Computed values

intermetallic RuRh2Ga3 (P4/mmm), neutral Ru-on-Rh antisite, 24-atom cell by r2SCAN+rVV10 -> density of states within about 0.4 eV of the Fermi level 0.338 states/eV per atom
Ta4WC2N3 (Cm), neutral C-on-N antisite (site 1 of 3), 30-atom cell by DFT-HSE06 -> density of states within about 0.4 eV of the Fermi level 0.308 states/eV per atom
barium gold zinc germanide (Ba2Au3Zn4Ge) (P-4m2) by DFT-HSE06 -> density of states within about 0.4 eV of the Fermi level 0.383 states/eV per atom
B2 CoAl, Si incorporated on the Al sublattice, 1 in 16 by DFT-PBEsol -> density of states within about 0.4 eV of the Fermi level 0.561 states/eV per atom
intermetallic Ba5Ca (P4/mmm), neutral He interstitial, 24-atom cell by r2SCAN+SOC -> density of states within about 0.4 eV of the Fermi level 1.396 states/eV per atom
RuB (P-6m2), N substituting for B, 25% N by LDA (VWN)+SOC -> density of states within about 0.4 eV of the Fermi level 0.434 states/eV per atom
intermetallic Y5Ga2Sn (Fmmm), neutral Sn-on-Ga antisite, 32-atom cell by DFT-r2SCAN -> density of states within about 0.4 eV of the Fermi level 0.892 states/eV per atom
WNbSi2P2 (P4mm) by rVV10 -> density of states within about 0.4 eV of the Fermi level 0.304 states/eV per atom
Zr2AgIn (P4/mmm), neutral O interstitial, 32-atom cell by DFT-PBEsol -> density of states within about 0.4 eV of the Fermi level 0.751 states/eV per atom
silver telluride (Ag3Te) (Pm-3m), Pb incorporated on the Ag sublattice, 1 in 24 by DFT-HSE06 -> density of states within about 0.4 eV of the Fermi level 0.172 states/eV per atom
intermetallic Ti3TaRu2 (P4/mmm) by HISS -> density of states within about 0.4 eV of the Fermi level 0.448 states/eV per atom
intermetallic CuAuSn (I4/mmm), Ga incorporated on the Au sublattice, 1 in 10 by DFT-PBEsol -> density of states within about 0.4 eV of the Fermi level 0.307 states/eV per atom